Task: estimate the HSE06 result for chromium substituting for tungsten (Cr_W) in WAl5 in P6322 (site fraction 1/6).
Answer: density of states within about 0.4 eV of the Fermi level 0.157 states/eV per atom

Q: What does r2SCAN+SOC give for a neutral vacant nitrogen site (Va_N) (next to 2 Mo and 4 Ti) in Ti2Mo2N3 in I4/mmm (35-atom simulation cell)?
A: The density of states within about 0.4 eV of the Fermi level is 0.407 states/eV per atom.

Q: What does HSE06 give for Ni2InSn in Pmm2?
A: The density of states within about 0.4 eV of the Fermi level is 0.349 states/eV per atom.

Q: What does r2SCAN+SOC give for a barium substitutional (Ba_Nb) in columbium (12.5% Ba doping)?
A: The density of states within about 0.4 eV of the Fermi level is 1.183 states/eV per atom.

Task: estimate the rMS-RPBEl result for Ba4SrIn6 in P-6m2.
Answer: density of states within about 0.4 eV of the Fermi level 0.676 states/eV per atom

Q: What does r2SCAN+SOC give for aluminum substituting for gallium (Al_Ga) in LaPdGa in P31m (site fraction 1/9)?
A: The density of states within about 0.4 eV of the Fermi level is 0.584 states/eV per atom.

Task: estimate the WC result for a neutral Zn-on-Cu antisite (4-fold site) in La2Cu3ZnAl4 in P-4m2 (30-atom cell).
Answer: density of states within about 0.4 eV of the Fermi level 0.564 states/eV per atom

Q: What does vdW-DF2 give for a neutral vacant barium site (Va_Ba) in BaPtP2 in P2/m (32-atom simulation cell)?
A: The density of states within about 0.4 eV of the Fermi level is 0.286 states/eV per atom.